compound, symmetry, theory, volume [Å³/atom]
monoclinic Li3BiZn2O6, #12, r2SCAN+rVV10, 9.9